Calculated properties

AM05 run on LuLaS2 in #160 finished: formation enthalpy = -1.95 eV/atom
PBEsol run on Pd3CaB in #99 finished: bulk modulus K = 141 GPa
PBEsol run on HgGeS in #156 finished: calculated band-gap energy = 0.00 eV
PBEsol run on HgBe2SSe2 in #36 finished: bulk modulus K = 73 GPa
LDA run on Cd2Hg3STe4 in Cm finished: volume = 31.9 Å3/atom
PBEsol run on GaAgGeSe4 in #82, +1.2% uniaxial strain along [100] finished: volume = 24.5 Å3/atom
PET-MAD-S 1.6 (machine-learned potential) run on SnCuLa in #186 (remark: doubtful: it relaxed to a cell whose proportions differ from the given one's by over 8%) finished: arithmetic mean of the Voigt and Reuss shear moduli = 32.98 GPa, E_Hill = 84.64 GPa, second-order elastic constant C11 = 119.4 GPa, second-order elastic constant C12 = 46.93 GPa, second-order elastic constant C13 = 45.69 GPa, second-order elastic constant C33 = 80.97 GPa
PBEsol run on Cu8Ru3Ni in #164 finished: second-order elastic constant C33 = 347.9 GPa, second-order elastic constant C44 = 69.08 GPa, isotropic Poisson ratio (VRH) = 0.321, speed of sound (longitudinal, polycrystalline) = 5.681 km s⁻¹, transverse wave speed cT in a polycrystalline solid = 2.915 km s⁻¹, θD^el = 426.0 K
PBEsol run on Mg4GeSe5 in #87, +1% biaxial strain in the (001) plane finished: static dielectric constant ε0 = 54.5
OFR2 run on 3R-niobium(IV) sulfide, +1% biaxial strain in the (0001) plane, other dimensions held finished: calculated band-gap energy = 0.00 eV; vs experiment: unstrained NbS2 (2H, P63/mmc): band gap = 0 eV (a metal, no gap)
r²SCAN run on CdCs2S2 in #72, -0.8% biaxial strain in the (010) plane finished: volume = 34.9 Å3/atom
r²SCAN run on GaInSe2 in #2 finished: formation enthalpy = -0.58 eV/atom
SCAN+rVV10 run on Li2ZrO3 in Cmmm finished: volume = 10.6 Å3/atom
r²SCAN run on SnCuLa3Se7 in #173, +1.2% biaxial strain in the (0001) plane finished: volume = 26.9 Å3/atom
PBEsol run on AlGaAsSb in #156, at 2 GPa finished: volume = 24.9 Å3/atom
r²SCAN run on AlB3As4 in #160, at 4 GPa finished: lowest zone-center optical phonon frequency (negative if imaginary) = 73.63 cm^-1